1. Nb1 O3 Ra1 in P6$_{3}$/mmc, No. 194, (11$\bar{2}$0) face: r2SCAN+rVV10 γ$_{surf}$ 1.33 J m⁻²
2. K2NH2 in C2, (110) surface: r2SCAN+rVV10 (remark: perhaps lowered by a distortion) γ$_{surf}$ 0.13 J m⁻²
3. Bi1 Hf2 Lu1 Pt3 Sn2 in C222$_{1}$, No. 20, (100) face: r2SCAN γ$_{surf}$ 1.54 J m⁻²
4. F4 O1 Si2 Te1 in Cmcm, No. 63, (100) face: r2SCAN+rVV10 γ$_{surf}$ 0.11 J m⁻²
5. P2 Ti1 in I4/mcm, No. 140, (100) face: r2SCAN γ$_{surf}$ 1.24 J m⁻²
6. Ag2W5S12 in P2, (10-2) surface: r2SCAN+rVV10 γ$_{surf}$ 0.85 J m⁻²
7. H3 N3 Sc4 in C2/m, No. 12, (001) face: r2SCAN γ$_{surf}$ 0.47 J m⁻²
8. O8 Pa3 Rb1 in R$\bar{3}$m, No. 166, (0001) face: r2SCAN+rVV10 (remark: may be polar) γ$_{surf}$ 1.72 J m⁻²
9. Ir3 O14 Pb4 Pt1 in Pmna, No. 53, (010) face: r2SCAN (remark: perhaps lowered by a distortion) γ$_{surf}$ 1.18 J m⁻²
10. Gd3ZrO5N in Cmc21, (110) surface: r2SCAN γ$_{surf}$ 1.09 J m⁻²
11. Hf3 O8 Pb1 in P2, No. 3, (010) face: r2SCAN γ$_{surf}$ 1.22 J m⁻²
12. Rb2HgI2Cl2 in P21/m, (110) surface: r2SCAN+rVV10 γ$_{surf}$ 0.23 J m⁻²
13. Lu2 Ni1 Si6 in C2/m, No. 12, (44$\bar{1}$) face, spin-restricted: r2SCAN γ$_{surf}$ 1.60 J m⁻²
14. Al7 In5 S18 in P1, No. 1, (01$\bar{1}$) face: r2SCAN γ$_{surf}$ 0.50 J m⁻²
15. Ba2 Ir1 O6 Ta1 in Fm$\bar{3}$m, No. 225, (311) face: PBEsol γ$_{surf}$ 1.48 J m⁻²
16. SnGeTeS in P63mc, (10-17) surface: r2SCAN (remark: may be polar) γ$_{surf}$ 0.30 J m⁻²
17. Ca1 Li2 Mo6 Se8 in P$\bar{1}$, No. 2, (100) face: r2SCAN (remark: perhaps lowered by a distortion) γ$_{surf}$ 0.40 J m⁻²
18. Ba2Ga in Pnma, (011) surface: r2SCAN+rVV10 γ$_{surf}$ 0.55 J m⁻²
19. As19 Mo25 in Cm, No. 8, (100) face: r2SCAN γ$_{surf}$ 1.32 J m⁻²
20. ZrNiGe in P-62m, (11-21) surface, no spin: r2SCAN+rVV10 γ$_{surf}$ 1.98 J m⁻²
21. Ti1 V1 W2 in Fm$\bar{3}$m, No. 225, (111) face: r2SCAN γ$_{surf}$ 2.82 J m⁻²
22. N7 O2 Zr8 in P3m1, No. 156, (0001) face: r2SCAN γ$_{surf}$ 0.10 J m⁻²
23. MgAg6Al2 in Immm, (013) surface: r2SCAN γ$_{surf}$ 0.99 J m⁻²
24. As16 Be1 Ca7 Mn16 in Pm, No. 6, (010) face: r2SCAN γ$_{surf}$ 0.80 J m⁻²
25. Al1 As2 Au1 Ga2 Te2 in P$\bar{4}$m2, No. 115, (001) face: r2SCAN+rVV10 γ$_{surf}$ 0.27 J m⁻²
26. ordered WTe$_{1.5}$Se$_{0.5}$ in P6$_{3}$/mmc, No. 194, (0001) face: r2SCAN+rVV10 γ$_{surf}$ 0.19 J m⁻²
27. Be1 Sb2 in C2/c, No. 15, (11$\bar{1}$) face: r2SCAN+rVV10 γ$_{surf}$ 0.66 J m⁻²
28. As4 Be2 Si1 Sn1 in Pc, No. 7, (110) face: r2SCAN (remark: may be polar) γ$_{surf}$ 0.78 J m⁻²
29. Hg2SnS4 in I-4, (100) surface: r2SCAN+rVV10 γ$_{surf}$ 0.56 J m⁻²
30. Na1 S7 W3 in P1, No. 1, (001) face: r2SCAN+rVV10 γ$_{surf}$ 0.10 J m⁻²
31. CuSe in F-43m, (311) surface: r2SCAN γ$_{surf}$ 0.47 J m⁻²
32. Al1 Nb1 Pt1 in Cmcm, No. 63, (101) face: r2SCAN γ$_{surf}$ 2.24 J m⁻²